Task: estimate the DFT-PBEsol result for the band of the bend of SiH bonded to Ge and two Si (2 modes per cell) at the reacting site before the step SiH2Cl* → SiH* + HCl(g) (at two bonded surface atoms (Ge-SiH2Cl and Ge-H)) on Si(110) surface with all other sites capped by H (1.3 nm² per periodic cell).
Answer: harmonic vibrational frequency (intensity-weighted average) 588 cm⁻¹